Calculated properties

1. SiO2(101) (α-cristobalite, single SiOH: 4.9 nm⁻²), O atom (in C4H12NO3Si; bonded to C and O) of the adsorbed product of the step O-SiMe2(NMe2)* + O3 → O-SiMe2(NMeCH2-OOOH)* (earlier: SiMe2(NMe2)2 binds at O-H and loses NMe2 as HNMe2), coverage 0.61 per nm²: r2SCAN ΔSCF on r2SCAN+rVV10 geometries (remark: its lab check passed, but had no case like this; the product may have lower forms) initial-state term of ΔEB(O 1s) relative to the substrate line 1.99 eV
2. SiO2 on (111)-oriented Si, O atom (bonded to 2 Si at 1.63 to 1.66 Å with an angle of 140°; 3.9 Å from the defect's centre; 0.8 Å into the amorphous SiO2 from the interface) at a Si dangling bond (backed by three Si, a centre of the Pb family) (charge 0; spin moment 1 μB; 0.9 Å into the Si from the interface) in a stack: PBEsol ΔSCF on HSE06 geometries (remark: atoms' shifts narrowly missed their lab check; one small model of the interface) initial-state O 1s binding energy shift relative to the same atom in the defect-free structure -0.02 eV, core-hole screening contribution to the O 1s shift with respect to the same atom in the absence of the defect -0.01 eV
3. clean α-Al2O3(0001), surface O atom (bonded to 2 Al, and to Mo of the adsorbate; 0.1 Å below the adsorbate-free surface's top heavy atom) beside the adsorbed product of the step MoF6 → MoF5* + F*, coverage 0.73 per nm²: r2SCAN ΔSCF on r2SCAN+rVV10 geometries (remark: its lab check passed, but had no case like this; the product may have lower forms) initial-state term of ΔEB(O 1s) relative to the substrate line 2.26 eV